Calculated properties

| Crystal | System | Method | Remark | Result |
|---|---|---|---|---|
| polar Pca2₁ ZrO₂ with cation-site fractions of 6.25% Al and 6.25% Ta | stress-free, one quasi-random Zr28Al2Ta2O64 cell | HSE | not checked against measurements | lattice constant a 5.281 Å; b-axis lattice constant 5.015 Å; c-axis lattice constant 5.056 Å |
| gamma-Ir₂Zn₁₁ | - | r2SCAN+rVV10//rev-vdW-DF2 | not checked against measurements | free energy of formation at 200 °C from harmonic phonons -0.208 eV/atom; free energy of formation at 300 °C from harmonic phonons -0.206 eV/atom; free energy of formation at 400 °C from harmonic phonons -0.203 eV/atom |